1. Ni6GeSi (space group P4/mmm): DFT (r2SCAN) Re(ε) at 633 nm -9.0, imaginary dielectric function ε_2(633 nm) 18
2. Sr2Pd4AlSn3 (space group P-4m2, #115): DFT (r2SCAN) Re(ε) at 633 nm -11, imaginary dielectric function ε_2(633 nm) 13
3. CaPd6Bi (space group P4/mmm): DFT (r2SCAN) Re(ε) at 633 nm -5.3, imaginary dielectric function ε_2(633 nm) 24
4. Ba2Zn4Ga3Al (space group P-4m2): DFT (r2SCAN) Re(ε) at 633 nm 0.87, imaginary dielectric function ε_2(633 nm) 18
5. Ag2ZnAlS4 (space group I-4, #82): DFT (r2SCAN) Re(ε) at 633 nm 3.2, imaginary dielectric function ε_2(633 nm) 1.2
6. Ti3Cu2Ga4 (space group C2/m, #12): DFT (r2SCAN) Re(ε) at 633 nm 2.1, imaginary dielectric function ε_2(633 nm) 16
7. Rh2ZnSn (space group P4/mmm, #123): DFT (r2SCAN) Re(ε) at 633 nm 0.24, imaginary dielectric function ε_2(633 nm) 16
8. YNi2Ga2 (space group I4/mmm): DFT (r2SCAN) Re(ε) at 633 nm -5.2, imaginary dielectric function ε_2(633 nm) 12
9. Cu7Ag (space group Cmmm, #65): DFT (r2SCAN) Re(ε) at 633 nm -11, imaginary dielectric function ε_2(633 nm) 7.7
10. MgHfRuRh (space group F-43m, #216): DFT (r2SCAN) Re(ε) at 633 nm -5.5, imaginary dielectric function ε_2(633 nm) 13
11. IrIBr6 (space group C2/m): r2SCAN+rVV10 Re(ε) at 633 nm 4.1, imaginary dielectric function ε_2(633 nm) 4.9
12. Sr3AlTi2O9 (space group P-3m1): DFT (r2SCAN) Re(ε) at 633 nm 3.7, imaginary dielectric function ε_2(633 nm) 0.07
13. LaPt2O4 (space group I41/a): DFT (r2SCAN) Re(ε) at 633 nm 2.4, imaginary dielectric function ε_2(633 nm) 1.1
14. Pd2Au5In4 (space group P2/m, #10): DFT (r2SCAN) Re(ε) at 633 nm -19, imaginary dielectric function ε_2(633 nm) 15
15. SrCu6Al (space group Immm, #71): DFT (r2SCAN) Re(ε) at 633 nm -13, imaginary dielectric function ε_2(633 nm) 9.6
16. YRh2Zn10 (space group Fmmm, #69): DFT (r2SCAN) Re(ε) at 633 nm -10, imaginary dielectric function ε_2(633 nm) 15